Calculated properties

With r2SCAN, we obtain for a substitutional Bi impurity at the Si site in hexagonal Ti$_{2}$CSi (No. 194) (1/8 substitution) a DOS within ~0.4 eV of E$_{F}$ of 0.390 states/eV per atom.